First-principles data

Q: What does PBEsol give for CoPtNi2SiGe (Imm2)?
A: The E_f is -0.43 eV/atom.

Task: estimate the LDA+U result for the (110) surface of Ti2FePtSb2 (I-42d) (8.5 Å film).
Answer: ionization potential (IP) 4.64 eV

Task: estimate the HSE06 result for the (100) surface of CaIr₂SiGe (P4/nmm, tetragonal) (4.1 Å thick film).
Answer: density of states N(E) averaged over approximately E_F ± 0.2 eV 0.350 states/eV per atom

Q: What does BEEF-vdW give for ZrPd₄Zn₅ (P4/mmm, tetragonal)?
A: The density of states N(E) averaged over approximately E_F ± 0.2 eV is 0.418 states/eV per atom.

Task: estimate the PET-MAD-S 1.6 (machine-learned potential) result for Mg₂Cd₃Te₅ (I-4m2, tetragonal).
Answer: mean atomic volume 34.6 Å³ per atom

Task: estimate the HSE06 result for a 2D slab of UO₂Cl.
Answer: electron affinity 5.12 eV

Task: estimate the SevenNet-l3i5 (machine-learned potential) result for CoCuAl₃ (R3m, rhombohedral).
Answer: bulk modulus B_0 103 GPa

Task: estimate the r2SCAN result for Si on the As site (site 3 of 6) in In₂Al₅As₆Sb (R3m, rhombohedral) (16.7% Si substitution) (remark: doubtful).
Answer: total magnetization of the cell 0.101 μB and highest spin magnetic moment among all atomic sites 0.059 μB

Task: estimate the SevenNet-0 (machine-learned potential) result for Ba₂NiZn (R3m, rhombohedral).
Answer: Hill shear modulus 7.04 GPa, polycrystalline Young's modulus (Hill) 18.34 GPa, elastic stiffness c11 29.48 GPa, elastic stiffness c12 10.91 GPa, elastic stiffness c13 8.10 GPa and elastic stiffness c33 26.05 GPa

Q: What does r2SCAN+SOC give for the (010) surface of rhodium(III) oxide (Rh₂O₃) (Pbcn, orthorhombic) (10.3 Å thick film)?
A: The calculated bandgap energy is 0.00 eV.
Measurements on bulk Rh2O3 (I, R-3c) find a band gap of 1.4 eV.

Q: What does HISS give for the (110) surface of Pt₄Pd₅Zn (Pmmm, orthorhombic) (9.0 Å thick film) (remark: doubtful: it includes the strain energy of another functional's geometry)?
A: The γ_surf is 1.46 J m⁻².

Q: What does r2SCAN give for a neutral vacant Y site in Y₂Ni₂O₇ (Fd-3m, cubic) (44-atom cell, chemical potentials of the pure elements)?
A: The formation energy is 13.99 eV.

Task: estimate the r2SCAN+rVV10 result for Mo₃Se₄Te₂ (Cm, monoclinic) (remark: doubtful).
Answer: CBM effective mass 0.62 m_0

Q: What does AM05 give for Pd on the Al site in B20 PtAl (sublattice concentration 1/16) (remark: doubtful: it includes the strain energy of another functional's geometry)?
A: The substitution energy E_sub is 2.24 eV.

Task: estimate the PBEsol result for a neutral Ge-on-Co antisite (next to 8 Co, 2 Ge and 3 Si) in Co4SiGe (Pmc21) (24-atom cell, from the pure elements).
Answer: formation energy 1.52 eV

Q: What does HSE06+D3(BJ) give for a sheet of PoBiBr (P3m1) (2 layers)?
A: The calculated E_g (direct) is 0.910 eV.

Task: estimate the r2SCAN result for the (100) surface of CaWO4 (I41/amd) (11.0 Å film).
Answer: γ_surf 0.42 J m⁻²

Q: What does LAK give for magnesium scandium selenide (MgSc₂Se₄) (P-42m, tetragonal)?
A: The mean atomic volume is 30.0 Å³ per atom.

Task: estimate the rev-vdW-DF2 result for a 2D slab of HfSn₂Se₆ (P-31m, trigonal) (3-layer stack) (remark: doubtful: two programs disagree under rev-vdW-DF2).
Answer: cleaving energy 0.32 J m⁻²

Q: What does r2SCAN+rVV10 give for the (001) surface of perovskite NaCoF₃ (10.7 Å thick film) (remark: not the ground state; doubtful: it includes the strain energy of another functional's geometry)?
A: The γ_surf is 0.75 J m⁻².

Task: estimate the PBEsol result for BaPd₂Ge (R-3m, rhombohedral).
Answer: E_f -0.64 eV/atom

Task: estimate the TM result for the (110) surface of WRu₂Ga (P4/mmm, tetragonal) (4.2 Å thick film).
Answer: density of states N(E) averaged over approximately E_F ± 0.2 eV 0.804 states/eV per atom

Q: What does MACE-MPA-0 (machine-learned potential) give for La on the Ba site in BaAu₃Si (C2/m, monoclinic) (sublattice concentration 1/6)?
A: The substitution energy E_sub is -0.12 eV.

Q: What does LDA give for the (101) surface of Si₄C (I4₁/amd, tetragonal) (10.4 Å thick film)?
A: The density of states N(E) averaged over approximately E_F ± 0.2 eV is 0.270 states/eV per atom.